With transition-state theory on rev-vdW-DF2//r2SCAN+rVV10 (no better than guessing on published processes), we obtain for the initial uptake of dichlorobis(cyclopentadienyl)hafnium after the inhibitor bis(dimethylamino)dimethylsilane (100 Pa; a full layer wherever it stays) on bare Ru(0001) versus amorphous HfO2 with 6.7 OH per nm² (precursor at 10 Pa) (remark: this method missed its lab check on sticking probabilities; first steps on ideal surfaces, not a film's selectivity; one patch of a glass that a learned potential made; the limits are for a further step that takes 1 s or no time; this approach missed its lab check on selectivity; uptake on HfO2 is rough; uptake on Ru(0001) is rough) a lower limit of log_10[R$_{uptake}$(Ru(0001))/R$_{uptake}$(HfO$_{2}$)] at 150 °C of 1.9, a lower limit of log_10[R$_{uptake}$(Ru(0001))/R$_{uptake}$(HfO$_{2}$)] at 250 °C of 1.0, a lower limit of log_10[R$_{uptake}$(Ru(0001))/R$_{uptake}$(HfO$_{2}$)] at 350 °C of 0.4, an upper limit of the common logarithm of the uptake rate on Ru(0001) divided by that on HfO$_{2}$, 150 °C of 4.2, an upper limit of the common logarithm of the uptake rate on Ru(0001) divided by that on HfO$_{2}$, 250 °C of 2.7 and an upper limit of the common logarithm of the uptake rate on Ru(0001) divided by that on HfO$_{2}$, 350 °C of 1.7.